Calculated properties

1. (100)-oriented MgVGe surface in P4/nmm, 3.8 Å thick: DFT (PBEsol) work function 3.93 eV
2. pyrite-type PbO₂, Hf substituting for Pb (Hf(Pb)), 1/8 substitution: SCAN theoretical gap between filled and empty levels 0.020 eV
3. (100)-oriented Ta₃TiC₄ surface in I4/mmm, 11.0 Å thick: TM work function 3.57 eV
4. (110)-oriented PbSn₂SSe₂ surface in I4/mmm, 8.9 Å thick: DFT (r2SCAN) (remark: doubtful: it includes the strain energy of another functional's geometry) surface energy 0.27 J/m²
5. CuSn₄ in P4/nbm: optB86b-vdW density of states within about 0.2 eV of the Fermi level 0.441 states/eV per atom
6. Ca₃AlO in Pm3̄m, Fe substituting for Al (Fe(Al)), 12.5% Fe doping: DFT (r2SCAN) (remark: doubtful) mean distance from the doped site to its 12 nearest neighbours 3.423 Å
7. HfZrSSe₃ in Cm: r2SCAN+D3(BJ) (remark: doubtful) electron effective mass 0.56 electron masses
8. Nb₅Te₄ in I4/m, Sn substituting for Nb (Sn(Nb)) (12-fold site), 1/15 substitution: DFT (r2SCAN) density of states within about 0.4 eV of the Fermi level 0.531 states/eV per atom
9. Rb₂ZrClBr₅ in I4mm, neutral Cl monovacancy (V(Cl)), simulation box of 36 atoms: r2SCAN+D3(BJ) net spin moment of the cell 1 μB, largest spin moment on one atom 0.384 μB
10. (101̄0)-oriented Zr₂Si surface in P6̄2m, 6.3 Å thick: DFT (r2SCAN) surface energy 2.13 J/m²
11. RbCl₂F in Cm: r2SCAN0 theoretical widest gap near the Fermi level 5.556 eV, theoretical gap between filled and empty levels 5.556 eV
12. (001)-oriented BaPtAl₂ surface in Cmcm, 7.3 Å thick: DFT (PBEsol) work function 3.47 eV
13. Al2PSb in R3m, neutral Al-on-Sb antisite (site 1 of 2), 72-atom cell: DFT (r2SCAN) mean outward shift of the defect site's first shell of neighbours -0.083 Å, largest shift of a host atom 0.180 Å
14. MgCu₂SiS₄ in Pmn2₁, Hf substituting for Mg (Hf(Mg)), 1/4 substitution: DFT (r2SCAN) substitution energy 2.50 eV
15. CaPtGe in P2₁3, Na substituting for Ca (Na(Ca)), 1/8 substitution: MACE-MPA-0 (machine-learned potential) substitution energy 1.30 eV
16. (112̄0)-oriented Ba₂IrNiZn₆ surface in R3̄m, 6.6 Å thick: r2SCAN+rVV10 density of states within about 0.2 eV of the Fermi level 0.499 states/eV per atom